Q: What does rVV10 give for Mo3S4Te4Ti (space group P3m1)?
A: The average volume per atom is 22.4 Å³/atom.

Q: What does GFN1-xTB (tight binding) give for CSi3 (space group P-4m2)?
A: The average volume per atom is 16.0 Å³/atom.